At the DFT-PBEsol level, SnGeSiO6 (space group P312) (-4.5% biaxial strain in the (0001) plane, other dimensions held) (remark: without LO-TO splitting) shows a highest optical phonon frequency at Γ of 859 cm⁻¹.
At the MACE-MPA-0+D3(BJ) (machine-learned potential) level, TeAsBr (space group P6$_{3}$mc, #186) (remark: without LO-TO splitting) shows a highest optical phonon frequency at Γ of 236 cm⁻¹.
According to DFT-PBEsol, AgTlS$_{2}$ (space group P-4m2, #115) (remark: without LO-TO splitting) has a highest optical phonon frequency at Γ of 255 cm⁻¹.
According to MACE-MPA-0 (machine-learned potential), WRu$_{4}$Al$_{3}$ (space group I4/mmm, #139) (-0.75% axial strain in the [100] direction) (remark: without LO-TO splitting) has a highest optical phonon frequency at Γ of 331 cm⁻¹.
At the DFT-PBEsol level, B19 VPt (-0.8% axial strain in the [010] direction) (remark: without LO-TO splitting) shows a highest optical phonon frequency at Γ of 265 cm⁻¹.
According to PET-OMAD-S (machine-learned potential), SrScGa (space group P4/nmm) (remark: without LO-TO splitting) has a highest optical phonon frequency at Γ of 202 cm⁻¹.
According to DFT-r2SCAN, ordered AcLuTe$_{2.5}$S$_{0.5}$ (space group Cm, #8) ((010)-plane biaxial strain: -2.4%) (remark: without LO-TO splitting) has a highest optical phonon frequency at Γ of 214 cm⁻¹.
At the DFT-HSE06 level, Ni$_{4}$InGe$_{3}$ (space group Im-3m, #229) (remark: without LO-TO splitting) shows a highest optical phonon frequency at Γ of 245 cm⁻¹.
At the DFT-PBEsol level, Ag$_{10}$PtAu (space group Fmmm, #69) ((100) biaxial strain, ε$_{∥}$ = +3%, ε$_{⊥}$ = 0) (remark: without LO-TO splitting) shows a highest optical phonon frequency at Γ of 162 cm⁻¹.
According to DFT-PBEsol, Sr$_{3}$Al$_{2}$As$_{3}$P (space group C2, #5) (-2.4% axial strain in the [100] direction) (remark: without LO-TO splitting) has a highest optical phonon frequency at Γ of 387 cm⁻¹.
According to HSE06+D3, GaBr2 (space group C2/m) (remark: without LO-TO splitting) has a highest optical phonon frequency at Γ of 323 cm⁻¹.
At the DFT-HSE06 level, TaNb$_{2}$N (space group Cmmm, #65) (remark: without LO-TO splitting) shows a highest optical phonon frequency at Γ of 716 cm⁻¹.
According to DFT-PBEsol, NiSn$_{2}$ (space group Fm-3m, #225) (remark: without LO-TO splitting) has a highest optical phonon frequency at Γ of 167 cm⁻¹.
At the HSE12s level, YCu$_{2}$GeSi (space group I4mm, #107) (remark: without LO-TO splitting) shows a highest optical phonon frequency at Γ of 383 cm⁻¹.
At the PET-OMat-S (machine-learned potential) level, NbRuNiAl (space group I-4m2) (at 6 GPa) (remark: without LO-TO splitting) shows a highest optical phonon frequency at Γ of 339 cm⁻¹.
At the PET-MAD-S 1.6 (machine-learned potential) level, ZrZn$_{5}$ (space group Cmmm, #65) (remark: without LO-TO splitting) shows a highest optical phonon frequency at Γ of 231 cm⁻¹.